compound	system	functional	remark	solution energy (taking up bixbyite In2O3 and giving off rutile TiO2) [eV per In]	doping-induced change in vacuum-level offset (absolute value) [eV]
substrate-free ultrathin film of anatase-type TiO2 (parent space group I41/amd, (101) orientation, 6 cation layers)	2×1 cell, bare faces, 2 indium in place of titanium and 1 oxygen vacancy per 39 Å² cell, dopants in the middle layers	PBEsol on r2SCAN+rVV10 geometries	not checked against measurements	1.380	0.02